Formula, Case, Functional, Remark, Equilibrium defect charge state across the full band gap of Si0.75Ge0.25 [e]
a Si dangling bond (backed by two Si and one O) with added OH near the interface of SiO2 on Si0.75Ge0.25(001) strained to Si, 0.8 Å into the Si0.75Ge0.25 from interface 2, DFT-r2SCAN, one site in one model; shallow levels aren't counted; a lower structure may be missing, 0.00